Computed values

Compound & Symmetry & Functional & Result \\
\hline
CaPo & Fm-3m & the study of doping limits (r2SCAN+rVV10, against HSE06's band edges) & n-type dopability limit below the conduction-band minimum (CBM) -0.90 eV; p-type dopability limit above the valence band edge -0.66 eV \\
orthorhombic Nd-Cu-Sn compound Nd$_{2}$CuSn$_{6}$(131) surface & Cmmm & the study of adsorption in BEEF-vdW (on RPBE's structures) & BEEF-vdW ensemble standard deviation of the OH adsorption energy 0.24 eV; BEEF-vdW ensemble standard deviation of the OOH adsorption energy 0.34 eV; spread of the binding energy difference between adsorbed OH and OOH across the BEEF-vdW ensemble 0.20 eV \\